First-principles data

Crystal	Symmetry	Method	Colour CIELAB (L*)	Colour CIELAB (a*)	Colour CIELAB (b*)	Colour CIELAB (C*)
Rh₂AuTe₄	C2/m, no. 12	r2SCAN	79	-3	6	7
RuScSb	P-62m, no. 189	r2SCAN	75	-2	-1	3